Calculated properties

α-cristobalite SiO₂(101) with 4.9 × 10¹⁴ OCH₃ cm⁻², etch step (*O)3Si(OCH3) + HF(g) + NH3(g) → (*O)2SiF(OCH3) + *OH + NH3(g) (HF breaking the Si-O back bond, with NH3 as the proton's relay), periodic slab with a lateral area of 1.63 nm²
functional: r2SCAN+rVV10
remark: this method missed its lab check on barriers; a better way to the gas may need less
overall activation energy (maximum energy rise from any state to any later state, desorption included): 1.45 eV

LiF(100), ligand transfer F* + Htfac → tfac* + HF (tfac = trifluoroacetylacetonate), which hands tfac to a top Li atom (originally bonded to 5 F), 1.18 nm² cell
functional: rev-vdW-DF2//r2SCAN+rVV10
remark: r2SCAN+rVV10 missed its lab check on barriers; a higher saddle may lie on the way; a lower path may exist; includes a rearrangement after desorption; the barrier may be largely the molecule's release from another site; the saddle may be that of another motion
overall energy barrier, desorption included (largest energy rise from any state to any later state): 1.85 eV

nitrogen ingress at the (101̄1) face of ruthenium, 10.6 at./nm² of adsorbed N (7 per simulation cell), surface-to-subsurface migration of the weakest-bound atom between its most stable sites, final depth up to 2.15 Å, others as surface spectators
functional: BEEF-vdW on rescaled rev-vdW-DF2 geometries
remark: not checked against measurements; metastable, as a structure with two adatoms bonded lies lower; the highest saddle may be that of a move along the surface
overall activation barrier Ea (not ZPE-corrected): 1.40 eV

inward diffusive transport of Si at the mixed Al–Ru termination of RuAl(110), 1.3 Si·nm⁻², most stable surface site → most stable 2.15–4.3 Å subsurface site
functional: RPBE on rescaled rev-vdW-DF2 geometries
remark: not checked against measurements; the saddle leads to a state with a displaced host atom
overall activation barrier Ea (not ZPE-corrected): 4.70 eV